DFT results

Calculations on a neutral Sb-on-P antisite (next to 5 In) in In2AlP2Sb (space group I4mm) (30-atom cell, from the pure elements) with PET-OMAD-S (machine-learned potential) yield a formation energy of -0.1 eV. Calculations on zinc-blende SiGe with HSE06@PBE yield a calculated smallest direct gap of 2.047 eV. Calculations on carbon incorporated on the nitrogen sublattice (C_N) (site 3 of 6) in monoclinic Zn6WTeN8 (space group Pm) (12.5% C) with r2SCAN meta-GGA yield a lattice constant a of 5.401 Å, a lattice constant b of 6.472 Å, a lattice constant c of 5.735 Å, a mean distance from the doped site to its 4 nearest neighbours of 2.027 Å and a change in volume per atom of 0.928 %. With r2SCAN meta-GGA, we obtain for the (11-20) surface of In2Ga2AlP5 (space group R3m) (8.0 Å film) an electron affinity of 4.0 eV.